Compound & Symmetry & System & Method & Result \\
\hline
scandium telluride (Sc5Te3) & P-31m, no. 162 & In dopant on a Sc site (In_Sc) (5-fold site), 1 of 30 replaced & r2SCAN+SOC & N(E) within ~0.4 eV of EF 0.789 states/eV per atom \\
Sc-Co-Zn compound ScCo4Zn & F-43m, no. 216 & Al dopant on a Zn site (Al_Zn), 1 of 4 replaced & LDA & N(E) within ~0.4 eV of EF 1.322 states/eV per atom; spin polarization ratio near the Fermi energy -47.56 %; net spin magnetisation per cell 14.87 μ_B; maximum site-projected spin moment 1.006 μ_B \\
titanium tantalum germanide (Ti2TaGe) & P4/mmm, no. 123 & - & optB88-vdW & N(E) within ~0.4 eV of EF 0.851 states/eV per atom \\
barium copper gallium germanide (Ba2CuGa3Ge4) & C222, no. 21 & - & r2SCAN+rVV10 & N(E) within ~0.4 eV of EF 0.279 states/eV per atom \\